formula; symmetry; case; theory; remark; result; experimental value
indium gallium aluminum nitride InGaAl2N4; #160; -3.6% biaxial strain in the (0001) plane, other dimensions held; DFT (LDA); -; "strain-induced change in total energy 46.97 meV/atom; direction-averaged in-plane stress σ_ip (positive for tension) -18.97 GPa"; -
LaSbS2F2; #31; -; r2SCAN+D3(BJ); -; ΔH_f -2.40 eV/atom; -
Ta2V2WMn; P4mm; -; DFT-PBEsol; -; "elastic stiffness constant C33 372.9 GPa; elastic stiffness constant C44 61.90 GPa; VRH Poisson's ratio 0.354; speed of sound (longitudinal, polycrystalline) 5.016 km/s; transverse acoustic velocity v_T in polycrystalline form 2.385 km/s; elastic Debye temperature θ_D 327.6 K"; -
CsHf2N3; P-3m1; -; GW (G0W0 from PBE); -; computed lowest direct bandgap 2.589 eV; -
Mg3Cu2In intermetallic; #123; -; DFT-HSE06; doubtful: it includes the strain energy of another functional's geometry; ΔH_f -0.10 eV/atom; -
iridium fluoride IrF3; #167; -; PET-OMAD-S (machine-learned potential); -; bulk modulus B 61 GPa; -
SrAg2GaSn intermetallic; #44; -; DFT-PBEsol; -; "near-Fermi-level density of states (DOS, window half-width ≈ 0.2 eV) 0.485 states/eV per atom; G_VRH 23.95 GPa; isotropic Young's modulus in the Voigt–Reuss–Hill (VRH) scheme 63.70 GPa; VRH Poisson's ratio 0.330; speed of sound (longitudinal, polycrystalline) 3.625 km/s; transverse acoustic velocity v_T in polycrystalline form 1.825 km/s"; -
K2SiH6; Fm-3m; -; DFT-HSE06; -; computed lowest direct bandgap 3.520 eV; -
TeBiBr; #156; -; r2SCAN+D3(BJ); -; computed lowest direct bandgap 1.468 eV; smallest direct gap 0.5 eV (295 K, absorption edge)
Cu2HgSiS4; #7; -; N12; -; V/N 18.9 A^3/atom; -
scandium yttrium nitride Sc3Y2N5; #71; -; DFT-PBEsol; -; V/N 12.4 A^3/atom; -
TiNbV4 intermetallic; #216; on the lattice of TiNbCr4; DFT-HSE06; -; computed E_gap 0.00 eV; -
CaAl3 intermetallic; #225; -; MS-B86bl; doubtful; "near-Fermi-level density of states (DOS, window half-width ≈ 0.2 eV) 0.596 states/eV per atom; mean Fermi speed 8.036 10⁵ m/s"; -
barium lithium zinc germanide Ba4LiZn3Ge4; #121; -; BEEF-vdW; -; near-Fermi-level density of states (DOS, window half-width ≈ 0.4 eV) 0.371 states/eV per atom; -
BaSrCd2Zn2; P-3m1; -; DFT (LDA); -; V/N 26.7 A^3/atom; -
cadmium mercury magnesium selenide Cd2HgMgSe4; #25; on the lattice of Cd2HgMgS4; MS-B86bl; -; computed lowest direct bandgap 1.008 eV; -
Ag2Al2Se3Te; #5; -3% biaxial strain in the (001) plane, other dimensions held; DFT-PBEsol; without LO-TO splitting; highest-frequency Γ mode without LO–TO splitting 380 cm⁻¹; -
tin germanide SnGe; #53; -; DFT-r2SCAN; -; V/N 28.7 A^3/atom; -
vanadium bismuth oxide VBiO5; #15; +1.5% biaxial strain in the (001) plane, other dimensions held; DFT-r2SCAN; doubtful; "average electronic part of the relative permittivity 4.592; static refractive index n(0) averaged over directions 2.143"; -
magnesium cadmium sulfide MgCd3S4; #156; -; DFT-PBEsol; without LO-TO splitting; highest-frequency Γ mode without LO–TO splitting 355 cm⁻¹; -
Nb4AuAlC2; P-6m2; -; DFT-HSE06; -; computed E_gap 0.00 eV; -
barium cobalt nickel phosphide BaCoNiP2; #119; -; DFT-HSE06; -; computed E_gap 0.00 eV; -
Y3Fe2Zn intermetallic; #123; -; HISS; "doubtful; without LO-TO splitting"; highest-frequency Γ mode without LO–TO splitting 186 cm⁻¹; -
yttrium scandium indium nitride YSc2In3N6; #156; -; DFT-PBEsol; -; effective mass of electrons 0.50 m_0; -